DFT results

GaAlO3 in Pna2_1, no. 33 / r2SCAN / magnetic moment: 0.0 Bohr magnetons per atom
Mg2InSbN4 in Pmn21 / r2SCAN+rVV10 / magnetic moment: 0.0 Bohr magnetons per atom
LaNi4Pt in Cmmm, no. 65, (221) facet / r2SCAN / E_vac − EF: 3.7 eV
MoAlGe in Fdd2, no. 43 / r2SCAN / magnetic moment: 0.0 Bohr magnetons per atom
Sb8Te9 in R-3m / r2SCAN+D4 / B0: 30 GPa
AgCdF3 in Pnma, no. 62 / r2SCAN+rVV10 / calculated band gap Eg: 1.3 eV
La2Sn2O7 pyrochlore / r2SCAN / magnetic moment: 0.0 Bohr magnetons per atom
V12CrSi3 in Pmmm, no. 47, (001) facet / r2SCAN / surface energy γ: 2.6 J/m^2
La5IrSe4 in I4/mmm, no. 139 / r2SCAN+rVV10 / magnetic moment: 0.0 Bohr magnetons per atom
LiCaMgSiN3 in C2/m, no. 12 / r2SCAN / lattice thermal conductivity along the a axis at room temperature from the Boltzmann transport equation with r2SCAN: 6.08 W m⁻¹ K⁻¹ / lattice thermal conductivity along the b axis at room temperature (BTE, r2SCAN): 4.56 W m⁻¹ K⁻¹ / κL along c at room temperature (r2SCAN-BTE): 5.80 W m⁻¹ K⁻¹ / phonon mean free path at 50% cumulative lattice thermal conductivity at room temperature (BTE, r2SCAN): 13.2 nm / average lattice thermal conductivity κL at room temperature without isotope scattering (Boltzmann transport equation, r2SCAN): 5.56 W m⁻¹ K⁻¹ / 4-phonon to total scattering rate ratio for heat-carrying modes (phonon BTE, r2SCAN, 300 K): 11.6 %
ZnBe2Te3 in Cc / derived from AMSET without the carriers' screening of phonons (r2SCAN's bands fitted to HSE06's, with spin-orbit coupling), and from the phonons' Boltzmann equation (r2SCAN+rVV10) / peak n-type ZT at room temperature with the calculated lattice thermal conductivity: 0.0273
Na2Bi4O7 in C2/c / r2SCAN / volume: 19 A^3/atom